crystal & symmetry & theory & K0 [GPa] \\
\hline
Hf6NiAs2 & P-62m & SevenNet-l3i5 (machine-learned potential) & 123 \\